Computed values

Be4CdTe5 (P3m1) was studied in DFT-r2SCAN, where its atomic volume equals 25.0 Å3/atom.
Within MACE-MPA-0 (machine-learned potential), Fe5In (Cmmm) is found to have a lowest optical phonon frequency at Γ (imaginary shown as negative) of 93.78 1/cm.
Mo2Se (P-3m1) was studied in r2SCAN+rVV10, where its crystal density equals 9.104 g cm⁻³, its mean nearest-neighbor separation equals 2.563 Å, its unit cell dimension a equals 3.094 Å, its unit cell dimension c equals 17.88 Å and its mean first-shell distance at the Mo site equals 2.645 Å.
Within DFT-r2SCAN, W3GeSi5 (I4mm) is found to have an atomic volume of 13.7 Å3/atom.
Mg2Cu3Si (R-3m) was studied in DFT-r2SCAN, where its calculated E_gap equals 0.00 eV.
Within DSH, K3AlF6 (Fm-3m) (started as Fm-3m) is found to have a calculated E_gap of 12.89 eV.
Within r2SCAN+D3(BJ), Sn2Ta2Se7Te (Pm) is found to have an atomic volume of 25.0 Å3/atom.
MnFe2In3 (Cmmm) was studied in DFT-r2SCAN, where its DOS near EF (about ±0.2 eV) equals 0.515 states/eV per atom, its spin polarization near EF equals -43.21 % and its largest single-site spin moment (m_max) equals 3.544 μB.